Simulation summary

According to r²SCAN, Au diffusion by exchange with a vacancy in TaC in #225 (on C's site, paired with a vacancy of C) (remark: not checked against measurements; activation energies built on it missed their lab check) has an activation energy for migration in three dimensions of 3.55 eV and an E<sub>saddle</sub>,max (solute hops) − E<sub>min</sub> (solute–vacancy pair) of 3.32 eV.